InSn2I5 (I4/mcm)
functional: LAK
theoretical minimum direct gap minus fundamental gap with the LAK functional: 0.16 eV